{"compound": "amorphous HfO₂ with 6.7 OH per 100 Å² of surface", "system": "reaction C2H3O2* + H2O → AcOH + OH* at a full inhibitor layer of acetic acid (bound by AcOH + OH* → C2H3O2* + H2O; 6.7 per nm²), in-plane cell area 1.19 nm², pressure of the gas 10 Pa", "method": "transition-state theory on ωB97M-V//r2SCAN+rVV10", "remark": "r2SCAN+rVV10 missed its lab check on layers' densities and losses; one patch of a glass that a learned potential made; with estimated vibrations", "Arrhenius activation energy of the gaseous product's desorption step, 250 °C [eV]": 0.68, "log10 of the first-order rate constant for desorption of the gaseous product in s⁻¹ at 250 °C": 10.5}